First-principles data

With PBEsol0, we obtain for Cd4ZnSe4Te in Cm a calculated maximum gap around the Fermi energy of 1.968 eV and a calculated ε(lowest unoccupied) − ε(highest occupied) of 1.968 eV.

With GGA-PBEsol, we obtain for a thin (100)-oriented layer of Sr2IrO3 (~7 Å thick, indexed on the ordered crystal's axes, outermost Ir replaced by Rh) an average nearest-neighbour interatomic distance of 2.102 angstrom, a thickness excluding van der Waals radii of 5.329 angstrom and a separation between a replacement atom and the closest atom in the rest of the thin film of 1.902 angstrom.

Calculations on Ni replacing Cu (Ni_Cu) (6-fold site) in SrPtCu4 in P-6m2 (on 1 of 24 sublattice sites) with GGA-PBEsol yield a substitution energy of 0.2 eV.

With SevenNet-0 (machine-learned potential), we obtain for the neutral C interstitial (C_i) in Ti4ZnN2 in Cmcm (vs. pure elements, 42 atoms/cell) a ΔEf of 0.9 eV.